Crystal & Case & Functional & Remark & Result \\
\hline
gaseous ZnMe(NiPr2) & name: (diisopropylamido)(methyl)zinc & PBE0-D3(BJ)//ωB97X-D3(BJ) & not checked against measurements & vertical ionization energy 7.11 eV; adiabatic ionization energy 6.88 eV \\
gaseous CHFClBr & name: bromochlorofluoromethane & ωB97M-V//ωB97X-D3(BJ) & - & vertical ionization energy 11.03 eV; adiabatic ionization energy 10.68 eV \\
gaseous AsH2(iPr) & name: isopropylarsine & CCSD(T)//ωB97X-D3(BJ) & - & vertical ionization energy 9.29 eV; adiabatic ionization energy 8.69 eV \\
gaseous PdF4 & name: palladium tetrafluoride & r2SCAN-D4//ωB97X-D3(BJ) & not checked against measurements; the double hybrid and the other functionals disagree & vertical ionization energy 12.38 eV \\
gaseous IrH(CO) & name: carbonylhydridoiridium & PBE0-D3(BJ)//ωB97X-D3(BJ) & not checked against measurements & vertical ionization energy 8.31 eV; adiabatic ionization energy 8.27 eV; vertical electron affinity 1.06 eV; anion vertical detachment energy 2.59 eV \\
gaseous NiCl2(NCMe) & name: (acetonitrile)dichloronickel & ωB97M-V//ωB97X-D3(BJ) & not checked against measurements & vertical ionization energy 9.92 eV; vertical electron affinity 1.78 eV; adiabatic electron affinity (the anion is in loosely held pieces) 2.51 eV; anion vertical detachment energy (the anion is in loosely held pieces) 3.54 eV \\
gaseous WCl5(NEtMe) & name: pentachloro(ethylmethylamido)tungsten & PBE0-D3(BJ)//ωB97X-D3(BJ) & not checked against measurements & vertical ionization energy 9.35 eV; vertical electron affinity 3.35 eV; adiabatic electron affinity 3.56 eV; anion vertical detachment energy 3.70 eV \\
gaseous HfCl(NH2)2 & name: diamidochlorohafnium & B2GP-PLYP-D3(BJ)//ωB97X-D3(BJ) & not checked against measurements & vertical ionization energy 6.58 eV; adiabatic ionization energy 6.42 eV; vertical electron affinity 0.50 eV; adiabatic electron affinity 0.64 eV; anion vertical detachment energy 0.73 eV \\
gaseous CH2Cl2 & name: dichloromethane & B2GP-PLYP-D3(BJ)//ωB97X-D3(BJ) & - & vertical ionization energy 11.30 eV; adiabatic ionization energy 10.96 eV \\
gaseous BOI & name: iodooxoboron & CCSD(T)//ωB97X-D3(BJ) & not checked against measurements & vertical ionization energy 10.99 eV; adiabatic ionization energy 10.94 eV; adiabatic electron affinity 0.72 eV; anion vertical detachment energy 2.17 eV \\
gaseous MgEt(OH) & name: ethyl(hydroxo)magnesium & ωB97M-V//ωB97X-D3(BJ) & not checked against measurements & vertical ionization energy 9.05 eV; adiabatic ionization energy 8.30 eV; adiabatic electron affinity 0.09 eV; anion vertical detachment energy 0.54 eV \\
gaseous SiMe2(iPr) & name: isopropyldimethylsilicon & CCSD(T)//ωB97X-D3(BJ) & not checked against measurements & vertical ionization energy 7.14 eV; adiabatic ionization energy 6.15 eV; vertical electron affinity 0.37 eV; anion vertical detachment energy 1.54 eV \\
gaseous Pd(CO)2 & name: dicarbonylpalladium & CCSD(T)//ωB97X-D3(BJ) & not checked against measurements & vertical ionization energy 8.61 eV; adiabatic ionization energy 8.47 eV; vertical electron affinity 0.24 eV; adiabatic electron affinity 0.45 eV; anion vertical detachment energy 0.52 eV \\
gaseous RuEt & name: ethylruthenium & PBE0-D3(BJ)//ωB97X-D3(BJ) & not checked against measurements; a species has a lower, rearranged form & vertical ionization energy 7.26 eV; adiabatic ionization energy (the cation is rearranged) 6.70 eV; vertical electron affinity 0.59 eV; adiabatic electron affinity 0.61 eV \\
gaseous GeH(NH2)2 & name: diamidohydridogermanium & PBE0-D3(BJ)//ωB97X-D3(BJ) & not checked against measurements & vertical ionization energy 7.37 eV; adiabatic ionization energy 6.30 eV; vertical electron affinity 0.47 eV; adiabatic electron affinity 1.31 eV; anion vertical detachment energy 2.23 eV \\
gaseous SiCpCl2 & name: dichloro(cyclopentadienyl)silicon & B2GP-PLYP-D3(BJ)//ωB97X-D3(BJ) & not checked against measurements & vertical ionization energy 8.38 eV; adiabatic ionization energy 6.44 eV; vertical electron affinity 1.52 eV; adiabatic electron affinity 2.59 eV; anion vertical detachment energy 3.39 eV \\